## SrNiGaGe2 in I4mm
r²SCAN results
ρ0 × λ (∥ c): 16.41 10⁻¹⁶ Ω m²

## hexagonal VB2
r²SCAN results
ρ0 × λ (∥ c): 6.170 10⁻¹⁶ Ω m²

## VNb2CN2 in #139
r²SCAN results
ρ0 × λ (∥ c): 86.34 10⁻¹⁶ Ω m²

## BaPdSnSi2 in #107, using the BaPdGeSi2 cell parameters
GGA-PBEsol results
ρ0 × λ (∥ c): 25.05 10⁻¹⁶ Ω m²